First-principles data

At the r²SCAN+SOC level, B2 RuAl [Pm-3m] shows a density of states within about 0.4 eV of the Fermi level of 0.738 states/eV per atom. According to HSE06 hybrid DFT, Pd substituting for Cu in BaCu2Al3 [P6/mmm] (1 in 12) has a density of states within about 0.4 eV of the Fermi level of 0.306 states/eV per atom. At the OFR2 level, cubic Ru-Al compound RuAl12 [Im-3] shows a density of states within about 0.4 eV of the Fermi level of 0.275 states/eV per atom. According to MS-PBEl, Zr substituting for Al (ZrAl) in beta1-Cu3Al [Fm-3m] (1 of 8 replaced) has a density of states within about 0.4 eV of the Fermi level of 0.334 states/eV per atom. At the OFR2 level, trigonal Ta4CrMo5C4N6 [P3m1] (two dopants in close proximity) shows a density of states within about 0.4 eV of the Fermi level of 0.207 states/eV per atom, a spin polarisation near the Fermi level of 17.58 %, a net spin moment of the cell of 2.15 μB and a largest spin moment on one atom of 2.016 μB. At the HSE06 hybrid DFT level, Ru substituting for Y (17-fold site) in YSi3 [I4/mmm] (1 in 8) shows a density of states within about 0.4 eV of the Fermi level of 0.296 states/eV per atom. At the r2SCAN meta-GGA level, Hf substituting for Ti (HfTi) in monoclinic Ti-Bi compound TiBi4 [C2/c] (1 of 6 replaced) shows a density of states within about 0.4 eV of the Fermi level of 0.721 states/eV per atom. According to MS-B86bl, a neutral Mn-on-Hf antisite defect (MnHf) in cubic Hf-Ti-Mn compound HfTiMn4 [F-43m] (24-atom simulation cell) (remark: doubtful) has a density of states within about 0.4 eV of the Fermi level of 0.859 states/eV per atom, a spin polarisation near the Fermi level of 29.48 %, a net spin moment of the cell of 18.31 μB and a largest spin moment on one atom of 3.543 μB. At the r2SCAN meta-GGA level, a neutral Y vacancy (VY) (site 1 of 5) in tetragonal La-Y-Sc compound La3Y12Sc [P4/mmm] (32-atom simulation cell) shows a density of states within about 0.4 eV of the Fermi level of 1.619 states/eV per atom. At the optB86b-vdW level, orthorhombic Sn4Cd2Te5S [Cmmm] shows a density of states within about 0.4 eV of the Fermi level of 0.204 states/eV per atom. At the r²SCAN+rVV10 level, orthorhombic Rh-Cu-Al compound Rh4CuAl3 [Pmmm] shows a density of states within about 0.4 eV of the Fermi level of 0.384 states/eV per atom. At the r2SCAN meta-GGA level, CrMn3S6 [R-3] shows a density of states within about 0.4 eV of the Fermi level of 0.384 states/eV per atom, a spin polarisation near the Fermi level of 95.35 % and a largest spin moment on one atom of 4.121 μB.